Simulation summary

We ran ωB97M-V//ωB97X-D3(BJ) on gaseous PdCpH (name: (cyclopentadienyl)hydridopalladium) and found that its change in the cation's energy on relaxing from the neutral's geometry (the cation is rearranged) is -1.46 eV and its change in the anion's energy on relaxing from the neutral's geometry is -0.46 eV.
When gaseous SbCl2(OiPr) (name: dichloro(isopropoxo)antimony) is calculated with ωB97M-V//ωB97X-D3(BJ) (remark: the ion is at best metastable), the change in the cation's energy on relaxing from the neutral's geometry is -0.74 eV.
When gaseous ScH(OiPr)2 (name: hydridodiisopropoxoscandium) is calculated with ωB97M-V//ωB97X-D3(BJ), the change in the cation's energy on relaxing from the neutral's geometry (the cation is rearranged) is -2.20 eV and the change in the anion's energy on relaxing from the neutral's geometry is -0.19 eV.
When gaseous Pd(NH2)(acac) (name: (acetylacetonato)(amido)palladium) is calculated with ωB97M-V//ωB97X-D3(BJ), the change in the cation's energy on relaxing from the neutral's geometry is -0.78 eV and the change in the anion's energy on relaxing from the neutral's geometry is -0.59 eV.
When gaseous SiF2(NiPr2) (name: (diisopropylamido)difluorosilicon) is calculated with ωB97M-V//ωB97X-D3(BJ) (remark: the ion is at best metastable), the change in the cation's energy on relaxing from the neutral's geometry is -1.20 eV.
When gaseous PdCp2 (name: bis(cyclopentadienyl)palladium) is calculated with ωB97M-V//ωB97X-D3(BJ) (remark: a ground state's spin is unsure; a structure keeps a stray imaginary mode), the change in the cation's energy on relaxing from the neutral's geometry is -0.37 eV.